Calculated properties

Q: What does LAK on r2SCAN geometries give for an In atom (neighbours O at 2.12, 2.13, 2.15, 2.19, 2.29 and 2.37 Å; nearest metal Ga at 3.08 Å; 3.29 Å from the defect) at interstitial H (charge 0; as H on metal; nearest metals Zn at 1.7 Å, Zn at 2.0 Å, Ga at 2.7 Å, Zn at 2.9 Å and In at 3.2 Å) in non-crystalline InGaZnO$_4$ (remark: a learned potential made the glass; the isotropic part lacks core polarization; this form is never the stable one in HSE06)?
A: The isotropic part of the ¹¹⁵In hyperfine tensor is -31.2 MHz, the ¹¹⁵In hyperfine interaction along the principal axis of weakest coupling is -29.8 MHz, the principal ¹¹⁵In hyperfine coupling constant of intermediate magnitude is -31.2 MHz and the principal ¹¹⁵In hyperfine coupling constant of greatest magnitude is -32.6 MHz.